We ran r2SCAN on the (130) facet of orthorhombic Ga9 Ni2 Y3 [Immm] (treated as non-magnetic) and found that its surface energy is 1.1 J/m2.
We ran r2SCAN on monoclinic Mg1 Pd16 Si15 [Cm] and found that its volume is 15 Å³/atom.